Simulation summary

Ni8Pd(301) (I4/mmm)
functional: DFT-r2SCAN
surface energy: 1.97 J/m²

RuIr2O6 (P42/mnm), double counting: following, bands: pbesol, kelvin: 600
functional: PBEsol+DMFT at 600 K
magnetic ions' share of the states at the poorer edge of the gap by DMFT, taken as 0 if there is no gap or a wide band sets it: 0.00 %

Pd2InSb3 (P2_1), no spin
functional: r2SCAN+rVV10
formation energy: -0.34 eV per atom

FeCoAl3 (C2/m)
functional: DFT-r2SCAN
formation energy: -0.34 eV per atom

InVTe3 (P2_1/m)
functional: HSE06+D3
calculated least direct gap: 0.96 eV
density: 6.55 g/cm³

Zn2CrS4 (R3m)
functional: r2SCAN+rVV10
largest atomic moment: 2.63 μB
magnetisation: 0.18 T
size of the spin polarisation at Fermi level: 76 %
lead of parallel spins over the best other order: 9 meV per magnetic atom

Mg10Mn9FeGe10O40 (R-3m)
functional: r2SCAN+U
remark: the magnetic order is undecided
magnetic moment: 0.00 μB per atom

Ba2Bi (I4/mmm)
functional: the RPA on formation and cohesion (on r2SCAN's orbitals)
formation energy by the RPA: -0.95 eV per atom
cohesive energy by the RPA: 2.98 eV per atom